First-principles data

Crystal, Symmetry, Case, Method, Remark, Surface energy σ [J/m^2]
Co2PdNi2, #166, "(10-11) surface, 6.6 Å film", EAM (force field), -, 1.90
Mo3Ru2Ni, #187, "(11-20) surface, 6.8 Å film", r2SCAN+rVV10, -, 3.03
MoRu2Co, #187, "(11-20) surface, 6.7 Å film", PET-OMat-S (machine-learned potential), -, 2.58
SrAg2SbAs, #129, "(100) surface, 4.6 Å film", PET-MAD-S 1.6 (machine-learned potential), -, 0.57
PtPdTe2Se2, Pc, "(010) surface, 13.0 Å film", HISS+SOC, doubtful: it includes the strain energy of another functional's geometry, 0.04
Ba3CaMg, #63, "(010) surface, 12.1 Å film", SCAN+rVV10, doubtful: it includes the strain energy of another functional's geometry, 0.35
CuIn3, P21/m, "(010) surface, 11.8 Å film", PET-MAD-S 1.6 (machine-learned potential), doubtful, 0.63
CaHgI2, #166, "(11-20) surface, 11.0 Å film", LDA, doubtful: it includes the strain energy of another functional's geometry, 0.19
Mg3BN3, #176, "(0001) surface, 11.2 Å film", PBEsol+D3(BJ), doubtful: it includes the strain energy of another functional's geometry, 1.33
PtNi3Cu2Al4, #156, "(11-20) surface, 8.0 Å film", vdW-DF3-opt2, doubtful: it includes the strain energy of another functional's geometry, 1.70
Pd7In3, #12, "(110) surface, 7.8 Å film", GGA-PBEsol, -, 1.62
Ga2GeSe, I-42d, "(110) surface, 4.0 Å film", r²SCAN, -, 0.51
Ir, #166, "(10-11) surface, 11.7 Å film", GGA-PBEsol, -, 2.82
Hf5CoZn4, P4/mmm, "(110) surface, 4.6 Å film", GGA-PBEsol, -, 1.94
Sc2Ru3Al, #65, "(100) surface, 10.8 Å film", MS-B86bl, doubtful: it includes the strain energy of another functional's geometry, 2.10
Zr2MoCu, P4/mmm, "(110) surface, 4.7 Å film", GGA-PBEsol, -, 1.88
Ni3CuSn3, #8, "(010) surface, 10.1 Å film", GGA-PBEsol, -, 1.24
Ti2Pd2Ag, P4/mbm, "(100) surface, 3.7 Å film", HISS, doubtful: it includes the strain energy of another functional's geometry, 1.75
D019 Ti3Sn, #194, "(10-11) surface, 3.4 Å film", HISS, doubtful: it includes the strain energy of another functional's geometry, 2.02
La2Rh, R-3m, "(11-20) surface, 10.6 Å film", r2SCAN+SOC, doubtful: it includes the strain energy of another functional's geometry, 0.92
Ba2SnBi2, #127, "(100) surface, 8.4 Å film", r²SCAN, doubtful: the reference from which the result counts may be unsound, 0.43
Ru4RhPt3, #99, "(110) surface, 5.7 Å film", LDA, doubtful: it includes the strain energy of another functional's geometry, 3.29
LaAg2Zn, #166, "(11-20) surface, 6.9 Å film", rev-vdW-DF2, doubtful: it includes the strain energy of another functional's geometry, 1.01
Ta3W5, P4/mmm, "(110) surface, 4.5 Å film", HSE06, doubtful: it includes the strain energy of another functional's geometry, 3.42
BaAuGa, #198, "(001) surface, 13.8 Å film", HSE06, doubtful: it includes the strain energy of another functional's geometry, 0.72
ScRu2Ga2, #127, "(100) surface, 3.5 Å film", HSE06, doubtful: it includes the strain energy of another functional's geometry, 1.83
Cu2ZnO3, Pmmn, "(100) surface, 3.9 Å film", HSE06, doubtful: it includes the strain energy of another functional's geometry, 0.76
Sc6ZnBi2, #189, "(10-10) surface, 13.5 Å film", SevenNet-l3i5 (machine-learned potential), -, 0.65
CaBe2P2, P-3m1, "(10-11) surface, 8.7 Å film", LDA, doubtful: it includes the strain energy of another functional's geometry, 0.66
SrMg2In6, #71, "(100) surface, 8.9 Å film", r2SCAN+SOC, doubtful: it includes the strain energy of another functional's geometry, 0.67
Zr3NbBi, C2/m, "(001) surface, 11.0 Å film", HSEsol, doubtful: it includes the strain energy of another functional's geometry, 1.01
LaRuSi2, #11, "(010) surface, 4.1 Å film", vdW-DF2, doubtful: it includes the strain energy of another functional's geometry, 0.95